{"formula": "SrPb3Ge2Se8", "sg": "C2, no. 5", "xc": "hybrid DFT (HSE06)", "remark": "doubtful: it includes the strain energy of another functional's geometry", "energy of mixing from Sr2GeSe4 and Pb2GeSe4 in the Ama2 structure [meV/atom]": -7.081}